First-principles data

Q: What does PBE give for NbGa3 (I4/mmm)?
A: The density of states within about 0.2 eV of the Fermi level is 0.163 states/eV per atom.

Q: What does PBEsol give for MnNi3Al2 (P4/mmm) (-2.25% uniaxial strain along [100])?
A: The density of states within about 0.2 eV of the Fermi level is 0.542 states/eV per atom, the spin polarisation near the Fermi level is -18.58 %, the largest spin moment on one atom is 3.397 μB, the energy relative to the unstrained cell is 1.628 meV/atom and the uniaxial stress, positive in tension is -2.075 GPa.

Q: What does PBEsol give for rock-salt ScSb?
A: The density of states within about 0.2 eV of the Fermi level is 0.186 states/eV per atom and the mean Fermi velocity is 6.509 10⁵ m/s.

Q: What does r²SCAN give for rhombohedral Bi (+3% uniaxial strain along [1-100], other dimensions held) (remark: doubtful)?
A: The density of states within about 0.2 eV of the Fermi level is 0.059 states/eV per atom.

Task: estimate the PBE result for W$_2$HfSi$_6$ (C2/m, No. 12) (on the lattice of W2MoSi6).
Answer: density of states within about 0.2 eV of the Fermi level 0.209 states/eV per atom

Task: estimate the revPBE result for Zr$_2$TiN$_3$ (P$\bar{3}$m1, No. 164).
Answer: density of states within about 0.2 eV of the Fermi level 0.342 states/eV per atom

Task: estimate the rev-vdW-DF2 result for CrPC (R$\bar{3}$m, No. 166) (at 2 GPa).
Answer: density of states within about 0.2 eV of the Fermi level 0.668 states/eV per atom

Q: What does PBEsol give for MnCoSn2 (Fm-3m) (-1.6% biaxial strain in the (111) plane) (remark: not the ground state)?
A: The density of states within about 0.2 eV of the Fermi level is 1.139 states/eV per atom, the mean Fermi velocity is 2.492 10⁵ m/s, the spin polarisation near the Fermi level is -56.63 %, the largest spin moment on one atom is 2.728 μB and the mean in-plane stress, positive in tension is 2.205 GPa.